Task: estimate the rev-vdW-DF2 result for Ge2Te5Y2 in No. 164 (-1.5% biaxial strain in the (0001) plane).
Answer: energy difference ΔE with respect to the unstrained lattice 3.381 meV per atom and half-trace of the in-plane stress tensor (compression negative) -1.217 GPa

Q: What does PBEsol give for ordered Hf0.8Ti0.2N in No. 139 (-0.5% biaxial strain in the (001) plane)?
A: The volume is 10.9 Å^3/atom.